Simulation summary

With band alignment in G0W0 (on r2SCAN's bands), we obtain for a (0001)-oriented rhombohedral Sn2K2O3 surface (remark: the crystal distorts in a learned potential) a G0W0 ionization potential of the most stable surface of 3.59 eV and an electron affinity χ at the G_0W_0 level of 1.07 eV.
Calculations on a (010)-oriented monoclinic Ga2Se3 surface with band alignment in G0W0 (on r2SCAN's bands) yield a G0W0 ionization potential of the most stable surface of 6.49 eV and a G0W0 electron affinity of the most stable surface of 4.00 eV.
With band alignment in G0W0 (on r2SCAN's bands), we obtain for a (001)-oriented InAsO3 surface (space group Pnma) a G0W0 ionization potential of the most stable surface of 7.21 eV and a G0W0 electron affinity of the most stable surface of 3.26 eV.
With band alignment in G0W0 (on r2SCAN's bands), we obtain for a (100)-oriented TiSiO4 surface (space group F-43m) (remark: from the mean of two faces 0.4 eV apart) a G0W0 ionization potential of the most stable surface of 9.57 eV and a G0W0 electron affinity of the most stable surface of 2.08 eV.
With band alignment in G0W0 (on r2SCAN's bands), we obtain for a (100)-oriented surface of niningerite (MgS) a G0W0 ionization potential of the most stable surface of 6.80 eV and an electron affinity χ at the G_0W_0 level of 1.94 eV.
With band alignment in G0W0 (on r2SCAN's bands), we obtain for a (10-11)-oriented Pb2BaBr6 surface (space group P-31m) a G0W0 ionization potential of the most stable surface of 7.98 eV and a G0W0 electron affinity of the most stable surface of 2.82 eV.
Calculations on a (001)-oriented WRa2O5 surface (space group Pnma) with band alignment in G0W0 (on r2SCAN's bands) yield a G0W0 ionization potential of the most stable surface of 4.88 eV and a G0W0 electron affinity of the most stable surface of 0.26 eV.
Calculations on a (100)-oriented HoCl2F surface (space group C2/c) with band alignment in G0W0 (on r2SCAN's bands) (remark: 4f levels left out) yield a G0W0 ionization potential of the most stable surface of 9.99 eV and a G0W0 electron affinity of the most stable surface of 1.94 eV.
Calculations on a (010)-oriented TaLaO4 surface (space group P2/c) with band alignment in G0W0 (on r2SCAN's bands) yield a G0W0 ionization potential of the most stable surface of 8.28 eV and a G0W0 electron affinity of the most stable surface of 2.12 eV.
Calculations on a (110)-oriented GaMg2LiS4 surface (space group I-42m) with band alignment in G0W0 (on r2SCAN's bands) yield a G0W0 ionization potential of the most stable surface of 8.02 eV and an electron affinity χ at the G_0W_0 level of 2.73 eV.
Calculations on a (0001)-oriented AlGePo surface (space group P-3m1) with band alignment in G0W0 (on r2SCAN's bands) yield a G0W0 ionization potential of the most stable surface of 5.04 eV and an electron affinity χ at the G_0W_0 level of 3.96 eV.
With band alignment in G0W0 (on r2SCAN's bands), we obtain for a (211)-oriented pyrochlore In2Ge2O7 surface (remark: a learned potential puts a cut that couldn't be used 0.15 J/m² lower) a G0W0 ionization potential of the most stable surface of 8.88 eV and an electron affinity χ at the G_0W_0 level of 5.38 eV.
Calculations on the (013) surface of BaY2MgO5 (space group Immm) with band alignment in G0W0 (on r2SCAN's bands) (remark: about 0.7 eV less on a face of like energy) yield a G0W0 ionization potential of the most stable surface of 6.52 eV and a G0W0 electron affinity of the most stable surface of 1.42 eV.
Calculations on a (100)-oriented TaOI2 surface (space group C2/m) with band alignment in G0W0 (on r2SCAN's bands) yield a G0W0 ionization potential of the most stable surface of 5.91 eV and an electron affinity χ at the G_0W_0 level of 4.10 eV.
With band alignment in G0W0 (on r2SCAN's bands), we obtain for a (101)-oriented TiBa3O5 surface (space group I4/mcm) (remark: about 2.0 eV less on a face of like energy) a G0W0 ionization potential of the most stable surface of 5.44 eV and a G0W0 electron affinity of the most stable surface of 0.70 eV.
Calculations on a (0001)-oriented WSeS surface (space group P-3m1) with band alignment in G0W0 (on r2SCAN's bands) (remark: about 0.7 eV less on a face of like energy) yield a G0W0 ionization potential of the most stable surface of 5.96 eV and an electron affinity χ at the G_0W_0 level of 4.56 eV.